Within ωB97M-V//r2SCAN+rVV10, AlCl3 on the (101) surface of α-cristobalite SiO2 carrying 4.9 Si–CH3 groups per nm² (molecular adsorption, coverage 0.61 nm⁻²) (remark: not checked against measurements; counts from the monomer, though the vapour can be largely dimers) is found to have an adsorbate binding energy E<sub>b</sub> (more negative = stronger binding) of -0.91 eV.